At the HSEsol level, an oxygen substitutional on nitrogen (site 1 of 6) in trigonal YAl₃In₂N₆ (space group P3m1) (1 in 24) shows a theoretical largest Eg near the Fermi energy of 1.757 eV and a theoretical occupied-unoccupied gap of 0.000 eV.
According to r2SCAN0, C substituting for N (site 3 of 4) in ScInN2 (space group P2/m) (1 in 12) (remark: doubtful: the moment doesn't fit the electron count, so bands are partly filled on this k-mesh) has a theoretical largest Eg near the Fermi energy of 1.888 eV, a theoretical occupied-unoccupied gap of 0.000 eV, a net spin magnetisation per cell of 0.750 Bohr magnetons and a maximum local spin moment of 0.256 Bohr magnetons.
At the GGA-PBEsol level, a neutral niobium interstitial in monoclinic Y₂TaNbO₈ (space group C2) (24-atom cell) shows a theoretical largest Eg near the Fermi energy of 2.176 eV and a theoretical occupied-unoccupied gap of 0.145 eV.
At the GGA-PBE level, triclinic In₂GaAlAs₂P₂ (space group P1) shows a theoretical largest Eg near the Fermi energy of 0.580 eV and a theoretical occupied-unoccupied gap of 0.580 eV.